[HSE06] regular Si atom (as a self-trapping site) near the interface of SiO2 on Si3N4, 5.4 Å from interface 1 in a-Si3N4, coordinated by 4 N (remark: one site in one model; shallow levels aren't counted; the carrier is trapped on other atoms nearby): stable charge with the Fermi level at the VBM of amorphous Si3N4 = 0.00 e, stable charge with the Fermi level at the CBM of amorphous Si3N4 = -2 e
[HSE06] monoclinic HfO2 (space group P21/c), Al on Hf's site next to W on Hf's site, charge 0, spin 1/2, about C1 symmetry, nucleus: O with 1 W at 1.99 Å and 2 Hf at 2.09 to 2.15 Å, 1.99 Å from the atom with the most spin: isotropic ¹⁷O hyperfine coupling a = -0.96 MHz, axial ¹⁷O hyperfine coupling b (A∥ = a + 2b) = -4.68 MHz, quadrupole coupling eQVzz/h of ¹⁷O = -2.98 MHz, field-gradient asymmetry η = 0.53, net spin on the atom (in its Voronoi cell) = 0.032 electrons, net p spin on the atom (in its PAW sphere) = 0.009 electrons
[ωB97M-V//ωB97X-D3(BJ)] gaseous Ni(OH)(dmamp), name: (1-dimethylamino-2-methyl-2-propoxo)(hydroxo)nickel (remark: spin-contaminated): change in the cation's energy on relaxing from the neutral's geometry = -0.57 eV
[r2SCAN molecular dynamics] SiC (space group F-43m), recoiling C atom, bonded to 4 Si, 184-atom cell at 0 K, kicked along [-0.2 -1 -0.57], 29° from pointing at a bonded neighbour, on a line that passes 0.9 Å from the Si atom 1.6 Å ahead (remark: not checked against measurements; the damage lies in a narrow window, as a stronger kick left none): threshold displacement energy (for any lasting damage) = 34.2 eV, threshold displacement energy (for a Frenkel pair, not necessarily of the struck atom) = 77.5 eV